Within r²SCAN, Mo$_2$Au in No. 139 is found to have a D$_{calc}$ of 13.33 g/cm³, a ⟨d$_{NN}$⟩ of 2.683 Å, an a-axis lattice constant of 2.683 Å, a lattice parameter c of 13.46 Å and a mean distance d$_{avg}$ of the 12 nearest atoms from the Mo site of 2.854 Å.
Within GGA-PBEsol, TiInBr$_6$ in No. 148 is found to have a D$_{calc}$ of 4.823 g/cm³, a ⟨d$_{NN}$⟩ of 2.548 Å, an a-axis lattice constant of 6.556 Å, a lattice parameter c of 17.82 Å and a mean distance d$_{avg}$ of the 2 nearest atoms from the Br site of 2.649 Å.